Relaxed structures from a DFT study of Be on Al's site at the Al core of the perfect 60° dislocation in AlAs (F-43m)

They can include metastable forms and reference structures, such as a clean host or a free molecule. Learned potentials proposed many of the starting structures, and made any amorphous part.

The defect in the dipole's cell (Al287As288Be, charge -1), relaxed in r2SCAN:
576
Lattice="18.933 -19.7561 -0.9002 22.6942 19.7561 0.4501 0 0 16.0645" pbc="T T T"
As 24.85 -0.422 -0.254
As 23.028 -3.702 -0.017
Al 18.336 -2.869 -0.026
Al 25.338 -2.856 -0.015
As 20.884 -6.989 0.149
Al 23.194 -6.165 0.119
As 16.094 -3.742 0.071
As 30.335 -3.442 0.117
As 20.657 -16.871 0.219
Al 23.032 -16.037 0.213
As 23.201 -13.567 0.235
Al 25.562 -12.772 0.244
As 25.619 -10.28 0.215
Al 20.938 -9.453 0.216
Al 27.962 -9.441 0.247
As 27.969 -6.924 0.175
Al 16.269 -6.185 0.223
Al 30.304 -5.993 0.226
Al 16.109 -16.052 0.277
As 16.279 -13.596 0.336
Al 18.584 -12.748 0.27
As 18.632 -10.289 0.269
Al 14.071 -9.485 0.396
As 14.012 -7.057 0.403
Al 11.625 -3.006 0.431
As 11.119 -0.626 0.358
As 11.785 -10.298 0.523
Al 32.832 -2.712 0.458
Al 30.189 0.932 0.505
Al 9.462 -6.373 0.634
As 40.463 -0.436 0.624
As 7.143 -7.058 0.745
As 33.267 -0.249 0.732
Al 35.822 0.476 0.652
As 9.451 -3.989 0.761
As 36.487 2.869 0.797
Al 5.164 -2.84 0.896
Al 34.49 7.046 0.909
Al 32.218 3.926 0.952
As 32.185 6.333 1.021
As 5.741 -0.425 1.089
Al 8.183 0.342 1.087
Al 1.207 0.45 1.063
As 8.853 2.76 1.136
Al 29.847 10.284 1.127
As 29.949 3.213 1.226
Al 11.36 3.465 1.25
As 11.332 6.013 1.23
Al 27.58 7.103 1.229
As 13.675 9.457 1.239
As 27.539 9.525 1.235
As 25.335 6.182 1.316
Al 13.665 6.937 1.298
As 20.685 9.45 1.336
Al 16.021 10.281 1.309
Al 22.994 10.291 1.311
As 16.089 12.768 1.31
As 23.048 12.751 1.338
Al 25.353 13.614 1.301
As 16.256 2.847 1.428
Al 25.49 3.73 1.365
As 18.416 6.156 1.371
Al 20.728 6.986 1.366
Al 18.448 13.574 1.353
As 18.648 16.038 1.411
As 25.534 16.069 1.379
Al 21.023 16.885 1.421
As 14.419 -0.522 1.527
As 23.237 2.862 1.473
Al 18.569 3.688 1.459
Al 16.665 0.394 1.63
As 21.377 -0.432 1.72
As 28.462 -0.304 1.736
Al 23.648 0.422 1.71
As 19.524 -3.709 2.004
As 26.632 -3.635 2.032
Al 21.806 -2.872 1.962
As 24.408 -6.969 2.142
Al 14.919 -2.911 2.06
Al 28.971 -2.728 2.053
Al 19.534 -16.034 2.231
Al 22.049 -12.739 2.243
As 22.107 -10.269 2.226
Al 24.438 -9.448 2.214
As 17.426 -7.009 2.231
Al 19.707 -6.164 2.15
Al 26.736 -6.118 2.16
As 17.198 -16.901 2.269
As 19.719 -13.573 2.27
As 29.125 -10.322 2.272
Al 17.489 -9.46 2.283
As 31.48 -6.884 2.264
Al 15.181 -12.745 2.36
As 15.203 -10.304 2.39
Al 12.864 -6.263 2.428
Al 33.859 -6.117 2.402
As 12.74 -3.844 2.421
As 34.016 -3.632 2.44
Al 36.448 -2.856 2.514
Al 10.631 -9.535 2.554
As 10.604 -7.131 2.617
As 36.948 -0.421 2.621
Al 39.349 0.428 2.619
Be 33.114 0.796 2.719
Al 6.053 -6.214 2.776
Al 8.447 -3.102 2.807
Al 35.466 3.784 2.826
As 6.134 -3.779 2.881
As 33.198 2.971 2.932
As 35.581 6.212 2.903
As 9.014 -0.729 3.11
As 2.291 -0.406 3.061
Al 4.673 0.444 3.094
As 5.239 2.875 3.118
Al 7.675 3.631 3.141
Al 31.033 7.093 3.051
As 31 9.506 3.111
Al 28.786 3.908 3.229
As 7.787 6.124 3.158
As 28.735 6.324 3.218
Al 10.162 6.907 3.22
Al 12.51 10.34 3.227
As 12.667 2.734 3.288
As 14.888 6.133 3.326
Al 24.183 7.006 3.326
As 17.195 9.45 3.324
As 24.129 9.46 3.313
Al 19.527 10.273 3.343
Al 26.411 10.329 3.254
As 26.44 12.766 3.297
Al 13.133 0.269 3.435
As 26.616 2.914 3.396
Al 14.995 3.645 3.397
As 21.896 6.162 3.38
Al 17.22 6.971 3.367
As 19.594 12.741 3.357
Al 21.924 13.582 3.355
As 22.129 16.041 3.418
Al 24.466 16.919 3.401
As 19.779 2.862 3.49
Al 22.064 3.705 3.464
As 17.892 -0.436 3.683
As 24.898 -0.409 3.737
Al 20.165 0.414 3.686
Al 27.152 0.518 3.655
As 23.037 -3.693 3.999
Al 18.335 -2.869 3.99
Al 25.349 -2.848 3.997
Al 23.199 -6.159 4.135
As 16.093 -3.743 4.087
As 30.354 -3.424 4.139
As 20.654 -16.87 4.229
Al 23.031 -16.036 4.226
As 23.201 -13.566 4.249
As 25.621 -10.276 4.23
Al 20.941 -9.449 4.232
As 20.889 -6.984 4.165
As 27.975 -6.916 4.189
Al 16.268 -6.187 4.239
Al 30.311 -5.98 4.244
Al 16.114 -16.053 4.29
Al 25.563 -12.77 4.258
Al 18.588 -12.746 4.286
As 18.635 -10.286 4.285
Al 27.965 -9.435 4.262
As 16.284 -13.596 4.353
Al 14.067 -9.488 4.413
As 14.01 -7.059 4.419
Al 11.624 -3.008 4.448
Al 32.883 -2.711 4.428
As 11.119 -0.627 4.374
As 11.78 -10.303 4.543
As 40.452 -0.431 4.611
As 33.448 -0.279 4.588
Al 9.461 -6.375 4.651
Al 35.892 0.442 4.656
As 7.142 -7.062 4.761
As 9.45 -3.99 4.778
As 36.502 2.857 4.804
Al 5.164 -2.84 4.912
Al 34.482 7.04 4.932
Al 32.2 3.908 4.977
As 32.174 6.318 5.032
As 5.745 -0.425 5.104
Al 8.185 0.342 5.103
Al 1.201 0.451 5.066
Al 29.848 10.279 5.14
As 8.855 2.76 5.152
As 29.933 3.126 5.192
As 11.333 6.014 5.246
Al 27.585 7.093 5.233
As 27.541 9.516 5.247
Al 11.361 3.466 5.266
As 25.332 6.19 5.335
Al 13.666 6.938 5.313
As 13.675 9.459 5.254
Al 16.021 10.286 5.321
Al 22.992 10.291 5.327
As 16.086 12.776 5.315
Al 25.352 13.617 5.318
As 16.255 2.846 5.443
Al 25.473 3.741 5.401
As 18.415 6.155 5.387
Al 20.726 6.986 5.383
As 20.684 9.45 5.352
As 23.048 12.751 5.354
Al 18.447 13.578 5.363
As 18.647 16.044 5.416
As 25.535 16.07 5.395
Al 21.024 16.887 5.431
As 14.417 -0.523 5.543
As 23.227 2.862 5.489
Al 18.567 3.688 5.474
Al 16.662 0.393 5.644
As 21.384 -0.431 5.725
As 28.286 -0.366 5.743
Al 23.659 0.424 5.701
As 19.526 -3.707 6.019
As 26.63 -3.65 6.05
Al 21.808 -2.871 5.977
Al 14.918 -2.911 6.075
Al 28.979 -2.76 6.091
Al 30.255 0.926 6.114
Al 19.541 -16.033 6.246
As 22.108 -10.27 6.241
Al 24.438 -9.451 6.229
As 17.427 -7.007 6.246
As 24.406 -6.972 6.158
Al 19.709 -6.163 6.166
Al 26.735 -6.129 6.177
As 17.208 -16.9 6.283
As 19.722 -13.572 6.286
Al 22.051 -12.739 6.259
As 29.126 -10.32 6.286
Al 17.491 -9.458 6.299
As 31.484 -6.884 6.279
Al 15.188 -12.74 6.376
As 15.206 -10.3 6.406
Al 12.863 -6.264 6.444
Al 33.862 -6.115 6.413
As 12.74 -3.845 6.437
As 34.025 -3.629 6.443
Al 36.461 -2.859 6.53
Al 10.63 -9.536 6.572
As 10.604 -7.132 6.634
As 37.009 -0.435 6.63
Al 39.385 0.426 6.631
Al 6.052 -6.214 6.791
Al 8.445 -3.102 6.823
Al 32.681 0.698 6.756
Al 35.518 3.784 6.842
As 6.132 -3.779 6.898
As 35.59 6.213 6.921
As 33.232 3.065 6.977
As 9.012 -0.729 7.128
As 2.292 -0.404 7.065
Al 4.673 0.445 7.104
As 5.239 2.876 7.131
Al 31.037 7.089 7.067
As 31 9.503 7.125
Al 7.675 3.632 7.155
Al 28.793 3.915 7.209
As 7.788 6.125 7.172
As 28.737 6.325 7.228
Al 10.162 6.908 7.235
Al 12.511 10.341 7.243
As 12.667 2.734 7.305
As 14.888 6.132 7.342
Al 24.18 7.01 7.346
As 17.195 9.449 7.336
As 24.127 9.464 7.331
Al 26.411 10.325 7.267
As 26.439 12.764 7.312
As 26.62 2.907 7.412
Al 14.996 3.645 7.414
As 21.894 6.163 7.397
Al 17.22 6.971 7.382
Al 19.526 10.275 7.358
As 19.592 12.743 7.369
Al 21.923 13.584 7.369
As 22.128 16.044 7.429
Al 24.465 16.922 7.415
Al 13.132 0.268 7.452
As 19.774 2.863 7.506
Al 22.057 3.704 7.483
As 17.891 -0.437 7.694
Al 20.164 0.415 7.694
Al 27.064 0.49 7.703
As 24.833 -0.43 7.764
As 23.03 -3.702 8.015
Al 18.334 -2.87 8.005
Al 25.342 -2.863 8.017
As 16.093 -3.743 8.103
As 20.663 -16.869 8.244
Al 23.036 -16.035 8.241
As 25.622 -10.277 8.246
Al 20.941 -9.451 8.248
As 20.886 -6.988 8.181
As 27.976 -6.918 8.207
Al 23.196 -6.166 8.152
As 30.367 -3.427 8.169
Al 16.131 -16.053 8.31
As 23.204 -13.565 8.265
Al 25.565 -12.77 8.274
Al 18.591 -12.746 8.302
As 18.635 -10.287 8.301
Al 27.966 -9.437 8.278
Al 16.267 -6.187 8.254
Al 30.316 -5.988 8.262
As 16.288 -13.596 8.369
Al 14.067 -9.489 8.429
As 14.01 -7.06 8.435
As 11.118 -0.627 8.392
Al 11.624 -3.007 8.463
Al 32.914 -2.759 8.463
As 11.78 -10.307 8.559
As 40.489 -0.435 8.621
Al 9.46 -6.375 8.667
As 33.613 -0.372 8.714
Al 35.989 0.428 8.671
As 7.141 -7.062 8.775
As 9.45 -3.99 8.794
As 36.522 2.854 8.83
Al 5.16 -2.839 8.928
Al 32.182 3.928 9.02
Al 34.483 7.035 8.951
As 5.734 -0.423 9.121
Al 8.178 0.343 9.12
Al 1.222 0.451 9.079
As 32.168 6.333 9.062
As 8.852 2.76 9.168
As 29.921 3.111 9.195
Al 27.582 7.089 9.248
Al 29.846 10.279 9.154
Al 11.359 3.465 9.281
As 11.332 6.013 9.261
As 25.33 6.185 9.35
Al 13.665 6.936 9.329
As 13.675 9.456 9.269
As 27.54 9.513 9.258
Al 16.022 10.281 9.334
Al 22.991 10.294 9.346
As 16.089 12.767 9.325
Al 25.349 13.619 9.333
Al 25.473 3.735 9.42
As 18.415 6.158 9.404
Al 20.727 6.987 9.402
As 20.682 9.453 9.369
As 23.043 12.756 9.372
Al 18.449 13.573 9.379
As 18.655 16.037 9.431
As 25.529 16.074 9.413
Al 21.031 16.888 9.446
As 16.257 2.847 9.46
As 23.224 2.861 9.504
Al 18.569 3.689 9.494
As 14.42 -0.522 9.558
As 21.356 -0.438 9.742
As 28.287 -0.373 9.746
Al 16.666 0.394 9.66
Al 23.62 0.421 9.729
As 19.521 -3.712 10.035
Al 21.802 -2.876 9.994
As 26.627 -3.654 10.068
Al 14.918 -2.911 10.091
Al 28.975 -2.763 10.111
Al 30.288 0.886 10.072
Al 24.439 -9.453 10.246
As 24.405 -6.975 10.175
Al 19.705 -6.167 10.182
Al 26.733 -6.133 10.195
As 17.228 -16.898 10.301
Al 19.553 -16.031 10.263
As 19.727 -13.571 10.302
Al 22.054 -12.739 10.275
As 22.108 -10.27 10.258
As 29.125 -10.325 10.303
Al 17.489 -9.461 10.314
As 17.424 -7.011 10.262
As 31.484 -6.895 10.296
Al 15.185 -12.745 10.391
As 15.203 -10.304 10.422
Al 33.869 -6.147 10.432
Al 12.863 -6.263 10.46
As 12.74 -3.844 10.453
As 34.049 -3.677 10.468
Al 36.477 -2.867 10.549
Al 10.629 -9.534 10.587
As 10.604 -7.13 10.649
As 37.096 -0.454 10.638
Al 39.438 0.423 10.644
Al 6.053 -6.214 10.806
Al 8.445 -3.101 10.839
Al 32.689 0.652 10.795
As 6.132 -3.779 10.912
Al 35.505 3.772 10.859
As 35.588 6.203 10.938
As 33.219 3.037 10.997
As 9.011 -0.728 11.143
As 2.28 -0.401 11.098
Al 4.665 0.445 11.128
Al 31.026 7.103 11.091
As 30.996 9.514 11.144
As 5.237 2.875 11.15
Al 7.673 3.63 11.173
Al 28.79 3.907 11.239
As 7.786 6.123 11.189
As 28.732 6.321 11.239
As 12.667 2.735 11.321
Al 10.161 6.905 11.252
As 24.129 9.461 11.346
Al 12.51 10.333 11.259
Al 26.411 10.327 11.279
As 26.439 12.765 11.325
As 26.618 2.89 11.423
Al 14.996 3.645 11.43
As 14.888 6.133 11.358
As 21.897 6.161 11.414
Al 17.219 6.975 11.4
Al 24.184 7.006 11.365
As 17.192 9.455 11.357
Al 19.524 10.278 11.377
As 19.588 12.747 11.392
Al 21.919 13.588 11.389
Al 24.46 16.924 11.435
Al 13.134 0.269 11.467
As 19.781 2.863 11.525
Al 22.067 3.703 11.506
As 22.121 16.049 11.454
As 17.891 -0.437 11.715
Al 20.164 0.415 11.721
Al 27.041 0.462 11.701
As 24.806 -0.438 11.771
As 23.024 -3.708 12.03
Al 18.334 -2.87 12.022
Al 25.334 -2.866 12.034
As 16.093 -3.743 12.119
As 20.883 -6.991 12.197
As 27.975 -6.921 12.224
Al 23.192 -6.17 12.168
As 30.375 -3.433 12.176
As 20.658 -16.87 12.269
Al 16.136 -16.052 12.322
Al 23.033 -16.037 12.262
As 23.202 -13.567 12.283
Al 25.563 -12.772 12.292
Al 18.592 -12.747 12.317
As 18.634 -10.288 12.317
As 25.621 -10.28 12.263
Al 20.939 -9.454 12.264
Al 27.965 -9.44 12.295
Al 16.267 -6.187 12.271
Al 30.316 -5.991 12.276
As 16.29 -13.596 12.383
Al 14.066 -9.488 12.444
As 11.119 -0.625 12.405
As 14.01 -7.059 12.451
Al 11.625 -3.006 12.479
Al 32.93 -2.79 12.471
As 11.78 -10.305 12.573
Al 9.461 -6.373 12.682
As 33.755 -0.453 12.663
As 40.455 -0.427 12.681
Al 36.066 0.41 12.66
As 7.142 -7.058 12.793
As 9.451 -3.989 12.809
As 36.534 2.847 12.837
Al 5.162 -2.84 12.944
Al 32.146 3.93 13.017
Al 34.477 7.037 12.962
As 5.738 -0.424 13.138
Al 8.18 0.342 13.136
Al 1.202 0.451 13.117
As 32.163 6.338 13.075
As 8.852 2.76 13.184
As 29.882 3.163 13.246
Al 29.846 10.283 13.175
Al 11.36 3.464 13.298
As 11.332 6.013 13.278
Al 13.665 6.936 13.346
Al 27.582 7.095 13.263
As 13.675 9.456 13.287
As 27.54 9.518 13.271
Al 25.351 13.616 13.349
Al 25.502 3.724 13.449
As 18.416 6.157 13.42
As 25.337 6.177 13.367
Al 20.728 6.987 13.417
As 20.684 9.452 13.384
Al 16.021 10.285 13.36
Al 22.993 10.293 13.36
As 16.083 12.774 13.364
As 23.046 12.754 13.386
Al 18.443 13.578 13.405
As 25.531 16.071 13.428
As 16.257 2.847 13.477
As 23.243 2.862 13.527
Al 18.569 3.689 13.509
As 18.643 16.045 13.469
Al 21.02 16.892 13.474
As 14.419 -0.521 13.575
As 28.222 -0.422 13.713
Al 16.665 0.394 13.679
As 21.373 -0.434 13.767
Al 23.643 0.422 13.762
Al 30.253 0.854 13.937
Al 21.804 -2.874 14.011
As 19.522 -3.71 14.052
As 26.611 -3.671 14.083
Al 14.919 -2.91 14.108
Al 28.953 -2.772 14.094
As 24.397 -6.983 14.19
Al 19.706 -6.166 14.198
Al 26.724 -6.142 14.21
As 17.206 -16.9 14.326
Al 19.54 -16.035 14.285
As 19.72 -13.574 14.32
Al 22.049 -12.742 14.292
As 22.104 -10.275 14.274
As 29.124 -10.323 14.32
Al 17.489 -9.461 14.33
Al 24.434 -9.458 14.262
As 17.424 -7.01 14.279
As 31.481 -6.892 14.315
Al 15.182 -12.746 14.403
As 15.203 -10.305 14.437
Al 12.865 -6.261 14.476
Al 33.857 -6.121 14.471
As 12.741 -3.842 14.469
As 34.008 -3.636 14.537
Al 10.633 -9.53 14.602
Al 36.443 -2.858 14.58
Al 32.657 0.641 14.563
As 10.606 -7.126 14.665
As 36.979 -0.43 14.74
Al 39.368 0.428 14.706
Al 6.053 -6.214 14.824
As 6.133 -3.779 14.929
Al 8.446 -3.102 14.855
Al 35.492 3.77 14.855
As 35.585 6.202 14.944
As 33.211 3.015 14.965
As 2.287 -0.405 15.115
Al 4.67 0.444 15.144
Al 31.028 7.106 15.109
As 9.013 -0.729 15.159
As 5.238 2.874 15.168
Al 7.674 3.63 15.19
As 7.786 6.123 15.206
As 31.002 9.518 15.162
As 12.667 2.735 15.337
Al 28.819 3.961 15.278
As 28.724 6.368 15.269
Al 10.161 6.905 15.268
Al 12.51 10.335 15.276
Al 26.414 10.322 15.298
As 26.441 12.762 15.342
Al 14.996 3.645 15.447
As 14.888 6.132 15.375
As 21.899 6.161 15.428
Al 17.22 6.971 15.416
Al 24.187 7.007 15.376
As 17.195 9.45 15.374
As 24.13 9.461 15.36
Al 19.526 10.275 15.392
As 19.592 12.743 15.407
Al 21.922 13.584 15.404
Al 13.133 0.269 15.484
As 19.78 2.863 15.539
As 26.664 2.883 15.451
Al 22.066 3.702 15.517
As 22.126 16.044 15.469
Al 24.464 16.921 15.451
As 17.893 -0.436 15.732
Al 20.167 0.415 15.738
Al 27.117 0.439 15.725
